First-principles data

formula; symmetry; theory; remark; highest Γ-point phonon frequency [cm⁻¹]
zirconium tungsten germanide (ZrWGe); Pnma; DFT (PBEsol); without LO-TO splitting; 279
magnesium zirconium selenide (MgZrSe2); P63/mmc; SevenNet-l3i5+D3(BJ) (machine-learned potential); without LO-TO splitting; 279
hafnium niobium titanium oxide (HfNb2TiO8); Cmm2; MACE-MPA-0 (machine-learned potential); without LO-TO splitting; 608
potassium sodium iodide (K2NaI3); Immm; DFT (PBEsol); without LO-TO splitting; 128